crystal, symmetry, theory, computed minimum vertical gap between the valence and conduction bands [eV], computed band gap including spin-orbit coupling [eV]
Sc4Ga2O9, P2_1/c, HSE, 5.50, 5.50
RbBi4Se7, C2/m, HSE, 1.43, 0.91